Computed values

According to PBEsol, Zn₃Ir (I4/mmm) (on the lattice of Zn3Al) has a ρ(300 K) of 22.6 micro-ohm cm.

At the PBEsol level, Ni2InSb (P-6m2) shows a ρ(300 K) of 7.2 micro-ohm cm.